DFT results

Compound	Symmetry	System	Theory	Result
EuZn2Ge2	P4/nmm	shear strain of +3% between the [110] and [001] directions	CHGNet 0.3.0 (machine-learned potential)	elastic strain energy 0.117 meV atom⁻¹; τ_shear 0.190 GPa
TaVO5	Pnma	(001)-plane biaxial strain: -3.6%, cell clamped out of plane	PET-OMat-S+D3(BJ) (machine-learned potential)	elastic strain energy 33.11 meV atom⁻¹; half-trace of the in-plane stress tensor (compression negative) -8.705 GPa
ordered CuIn0.5Al0.5O2	R-3m	under uniaxial strain of +2% in the [0001] direction	MACE-MPA-0 (machine-learned potential)	elastic strain energy 4.739 meV atom⁻¹; uniaxial tensile stress (negative in compression) 6.155 GPa
BaMg2Bi2	P-3m1	(0001) in-plane biaxial strain of -3%	PBE+D3(BJ)	elastic strain energy 14.85 meV atom⁻¹; half-trace of the in-plane stress tensor (compression negative) -2.458 GPa
MgSn5O6	P4mm	(001) in-plane biaxial strain of +0.8%	SevenNet-0+D3(BJ) (machine-learned potential)	elastic strain energy 1.020 meV atom⁻¹; half-trace of the in-plane stress tensor (compression negative) 1.156 GPa
AgAuF4	I4/mcm	-1% biaxial strain in the (001) plane	DFT-PBEsol	elastic strain energy 0.807 meV atom⁻¹; half-trace of the in-plane stress tensor (compression negative) -0.572 GPa
ordered In0.375Ga0.25Al0.375N	P3m1	under uniaxial strain of -2.4% in the [11-20] direction	DFT-PBE	elastic strain energy 5.275 meV atom⁻¹; uniaxial tensile stress (negative in compression) -5.435 GPa
Ag2MnSnS4	I-42m	+1% biaxial strain in the (001) plane	MACE-MPA-0 (machine-learned potential)	elastic strain energy 0.543 meV atom⁻¹; half-trace of the in-plane stress tensor (compression negative) 0.350 GPa